* HfW3O8 (No. 1): AM05 electronic density of states near the Fermi level (within about 0.4 eV) 0.418 states/eV per atom
* zinc-blende aluminium arsenide(110) surface (No. 216), 6.0 Å thick film: r2SCAN+D3(BJ) (remark: doubtful: it includes the strain energy of another functional's geometry) surface energy γ 1.05 J/m²